DFT results

| formula | system | method | remark | transition level above valence band (0/-2) [eV] |
|---|---|---|---|---|
| O interstitial in 1:1:2 (In:Ga:Zn) amorphous In-Ga-Zn oxide | at a site where it rests at charge 0 as a peroxide ion, with O bonded to Ga at 2.14 Å, Zn at 2.16 Å, In at 2.22 Å, and O bonded to Ga at 1.91 Å, Zn at 2.10 Å, Zn at 2.11 Å | r2SCAN | a learned potential made the glass; not checked against measurements, and a related check on crystals missed; one site in one model | 0.62 |